Calculated properties

At the r2SCAN-D4//ωB97X-D3(BJ) level, the gas-phase ion-pair formation e⁻ + CrBr → Cr⁺ + Br⁻ + e⁻ (remark: not checked against measurements) shows a thermochemical threshold energy at 0 K of 7.32 eV.
According to r2SCAN+rVV10 with PBEsol's Born charges and ε∞, the 4-formula-unit SrTiO3 perovskite supercell with 1 Hf substituted for Ti ((001) film clamped to the lattice of SrVO3, space group P4, pseudocubic axes a ≤ b, single domain at 0 K and fixed strain) (remark: this method missed its lab check; for one orientation of the dopants; the cell is polar, so this may be a frozen ferroelectric's response; omits the quantum motion that keeps real SrTiO3 non-polar) has a mean static permittivity of 51.5, a static permittivity normal to the film of 39.8, a static permittivity along a of 57.4, a static permittivity along b of 57.4 and a static permittivity along c of 39.8.
According to DFT-HSE06, a fluorine-on-oxygen substitution in alpha-aluminium oxide (charge -1, F relaxed off the site, like an interstitial beside a vacancy) has a distance from F to O (the 2nd nearest O among the neighbors of F and of its starting site) of 2.26 Å, a stretching force constant between F and O (the 2nd nearest O among the neighbors of F and of its starting site) of 7.5 eV/Å², a distance from F to O (the 3rd nearest O among the neighbors of F and of its starting site) of 2.30 Å, a stretching force constant between F and O (the 3rd nearest O among the neighbors of F and of its starting site) of 5.8 eV/Å², a distance from F to Al (the 3rd nearest Al among the neighbors of F and of its starting site) of 2.40 Å and a stretching force constant between F and Al (the 3rd nearest Al among the neighbors of F and of its starting site) of 0.0 eV/Å².
At the rev-vdW-DF2//r2SCAN+rVV10 level, CH2 precursor or reactant on an unpassivated monoclinic ZrO2(-111) surface (coverage 0.75 per nm², intact) (remark: not checked against measurements) shows an adsorption energy (negative if bound) of -3.17 eV.